{"compound": "tantala (Ta2O5)", "space_group": "Cmmm", "system": "under biaxial strain of -1% in the (001) plane", "method": "PBEsol", "longest distance from Ta to its first shell of neighbours [Å]": 2.173, "strain normal to the (001) plane [%]": 0.110}